## KNaPdH4 (I-4m2)
DFT-PBE results
remark: doubtful
hole mass (harmonic mean over directions): 2.934 m_e

## Ga₆TeS₂Se₃ (P321)
DFT (LDA) results
hole mass (harmonic mean over directions): 0.217 m_e

## InGa2AlS6 (R3)
DFT-r2SCAN results
hole mass (harmonic mean over directions): 0.648 m_e
energy of mixing from Ga3AlS6 and In3AlS6 in the R3 structure: 9.527 meV/atom

## MgZnGeSiN₄ (P1)
DFT (LDA) results
remark: doubtful: the cell isn't fully relaxed
hole mass (harmonic mean over directions): 1.273 m_e
energy of mixing from Zn2GeSiN4 and Mg2GeSiN4 in the P21 structure: -3.338 meV/atom

## Mg₆CdHgZn₄O₁₂ (P1)
DFT (LDA) results
remark: doubtful: the cell isn't fully relaxed
hole mass (harmonic mean over directions): 0.921 m_e
energy of mixing from Mg3CdZn2O6 and Mg3HgZn2O6 in the P1 structure: -0.241 meV/atom

## Al8P3As2Sb3 (Pm)
mBJ results
hole mass (harmonic mean over directions): 0.304 m_e

## LiAgI₂O₆ (P3)
PBE+D3(BJ) results
hole mass (harmonic mean over directions): 1.755 m_e

## YScIn₂AlN₅ (Imm2)
DFT-PBE results
remark: doubtful
hole mass (harmonic mean over directions): 0.511 m_e

## MgCd₂Hg₂S₂Te₃ (Cm)
DFT-r2SCAN results
hole mass (harmonic mean over directions): 0.395 m_e

## ordered CdSe₀.₇₅S₀.₂₅ (P-43m)
DFT-r2SCAN results
hole mass (harmonic mean over directions): 0.255 m_e
shear modulus (Hill average): 15.64 GPa
Young's modulus (Hill average): 42.77 GPa
energy of mixing from CdSe and CdS in the F-43m structure: 4.114 meV/atom
Poisson's ratio (Hill average): 0.367
longitudinal speed of sound in a polycrystal: 3.741 km/s

## SnBiSbTe4 (P21/m)
r²SCAN+rVV10 results
hole mass (harmonic mean over directions): 0.068 m_e

## K4TaNb3S12 (R3m)
MS2 results
hole mass (harmonic mean over directions): 0.694 m_e

## Sn₃ZnO₄ (Pmm2)
PBE+D3(BJ) results
hole mass (harmonic mean over directions): 0.678 m_e
shear modulus (Hill average): 19.07 GPa
Young's modulus (Hill average): 47.77 GPa

## ordered Mg₀.₅Zn₀.₅Se (R3m)
GLLB-SC results
hole mass (harmonic mean over directions): 0.394 m_e

## In₂AlGaSe₂Te₂ (Pm)
PBE+D3(BJ) results
remark: doubtful: the gap is so narrow that the bands may be inverted
hole mass (harmonic mean over directions): 0.104 m_e

## SbI3ClF7 (P1)
r²SCAN+D3(BJ)-ATM results
remark: doubtful
hole mass (harmonic mean over directions): 3.939 m_e

## tungsten disulfide (WS₂) (P6₃/mmc), 2D sheet, 1L
PBE+D3(BJ) results
hole mass (harmonic mean over directions): 0.419 m_e

## Cd4TeS3 (P-43m)
RPBE+D3 results
hole mass (harmonic mean over directions): 0.260 m_e
energy of mixing from CdTe and CdS in the F-43m structure: 28.30 meV/atom

## HfZrPbSiO8 (I-4m2)
mBJ results
remark: doubtful
hole mass (harmonic mean over directions): 1.671 m_e

## MgZnGe2O6 (C2/c)
PBE+D3 results
remark: doubtful
hole mass (harmonic mean over directions): 2.547 m_e

## NaLi₃C₂O₆ (C2/m)
DFT-r2SCAN results
remark: doubtful
hole mass (harmonic mean over directions): 2.752 m_e

## KLaSi2O6 (Pmn21)
PBE+D3(BJ) results
hole mass (harmonic mean over directions): 4.332 m_e

## Li₂Zn₂AsP (P-4m2)
SCAN results
hole mass (harmonic mean over directions): 0.199 m_e
energy of mixing from LiZnP and LiZnAs in the F-43m structure: 4.641 meV/atom

## BaPbTi₂O₆ (I4mm)
DFT (LDA) results
hole mass (harmonic mean over directions): 0.827 m_e